Computed values

Formula & System & Theory & Remark & Bader partial charge on the reacting Ru atom in the transition-state structure [e] & Bader partial charge on the reacting C atom in the transition-state structure [e] & Bader partial charge on the reacting H atom in the transition-state structure [e] \\
\hline
clean Ru(0001) & reaction Hf(OtBu)4 → C16H35HfO4* + H* (by C-H scission; Hf(OtBu)4 = tetrakis(tert-butoxo)hafnium) at a full inhibitor layer of (dimethylamino)trimethylsilane (bound by SiMe3(NMe2) → SiC5H14N* + ½ H2; 1.9 per nm²), less one molecule per cell,, 1.57 nm² cell & r²SCAN+rVV10 & an unconfirmed saddle; the inhibitors move aside, over an unknown barrier & 0.07 & -0.18 & -0.05 \\